Calculated properties

Experimentally, BaS3 (P-421m) has a density of 3.94 g/cm³. We ran r2SCAN on BaS3 (P-421m) and found that its ρ is 3.85 g/cm^3, its decomposition energy (negative if stable) is -28 meV atom⁻¹ and its cohesion energy is 4.01 eV atom⁻¹.
When Ca2AlTaO6 (P21/c) is calculated with r2SCAN, the magnetic moment per atom is 0.0 μ_B/atom.
We ran r2SCAN on Al₇Ti(112) surface (P4/mmm) and found that its work function is 4.2 eV.
When As₄HgMgSn₂(100) surface (I-4) is calculated with r2SCAN+rVV10, the surface energy σ is 0.7 J/m².
When ISbSrZn (P-3m1) is calculated with r2SCAN, the magnetic moment per atom is 0.0 μ_B/atom.
When Cd₃Li₂SiTe₆ (P1) (bands: hse06, direction: fastest, kelvin: 300, field: 100, length: 50) is calculated with ensemble Monte Carlo (on r2SCAN's valleys corrected by HSE06), the peak drift velocity vp of electrons is 0.92 10⁷ cm/s, the applied field needed to bring electrons to 90% of their highest drift velocity is 44 kV/cm, the electric field at peak electron drift velocity is 60 kV/cm, the (v_peak − vd(2E_peak))/v_peak for electrons is 26 %, the electron vd (100 kV/cm) is 0.77 10⁷ cm/s and the electron ⟨E⟩ at 100 kV/cm is 0.469 eV.
We ran r2SCAN+rVV10 on In2Sb(PF6)2Cl3 (P1) and found that its magnetic moment per atom is 0.0 μ_B/atom.
When NiO₃Ra (P6₃/mmc) (temperature: 300) is calculated with r2SCAN+U, the lattice thermal conductivity along the c axis at room temperature (BTE, r2SCAN+U) is 55.28 W m⁻¹ K⁻¹.
We ran r2SCAN on AuLiZn₂(111) surface (Fm-3m) and found that its surface energy σ is 1.0 J/m².
When CN₃Zr₄ (Pm-3m) is calculated with r2SCAN, the ρ is 7.07 g/cm^3, the decomposition energy (negative if stable) is 5 meV atom⁻¹, the cohesion energy is 7.33 eV atom⁻¹ and the D(EF) is 0.29 per eV per atom.
We ran r2SCAN+rVV10 on Ag₂Bi₄CO₉(311) surface (Fmm2) and found that its surface energy σ is 0.8 J/m².
When Ba₂GaLaO₅(001) surface (P2₁/c) is calculated with r2SCAN (remark: perhaps lowered by a distortion), the surface energy σ is 0.8 J/m².
When Li₁₀Na₂SbSn₃ (P4/mmm) is calculated with r2SCAN, the 633 nm reflectivity contrast between light polarizations is 1 points, the average interband ε2 from 800 to 2500 nm is 10.7, the average C_abs/V of a small sphere in water (λ = 700–1350 nm) is 29.5 μm² per μm³ and the average C_abs/V of a small sphere in water (λ = 400–700 nm) is 5.5 μm² per μm³.
When As₃Cs₂P₄Tl (Cc) is calculated with DD-r2SCANH with spin-orbit coupling, the bandgap difference (lowest direct − fundamental, DD-r2SCANH) is 0.01 eV.
When MgN₂Zr (I4₁/amd) is calculated with r2SCAN, the K0 is 198 GPa.
When B₂Be₂O₅ (P2₁) (temperature: 300) is calculated with Boltzmann equation in PET-MAD, on a structure that the potential relaxed and DFT didn't, the directionally averaged lattice contribution to the thermal conductivity at room temperature (MLFF + BTE) is 81.18 W m⁻¹ K⁻¹, the largest principal value of the lattice thermal conductivity tensor at room temperature (machine learning interatomic potential, phonon BTE) is 106.55 W m⁻¹ K⁻¹, the κL along the lowest-κ direction at room temperature (MLIP, BTE) is 66.49 W m⁻¹ K⁻¹, the ratio of κL along the most conductive direction to that along the least conductive at room temperature (Boltzmann transport, ML interatomic potential) is 1.60, the average isotopically pure lattice thermal conductivity at room temperature (BTE, machine-learning potential) is 82.39 W m⁻¹ K⁻¹ and the mean frequency-normalised phonon linewidth at room temperature from MLIP-based Boltzmann transport is 0.29 %.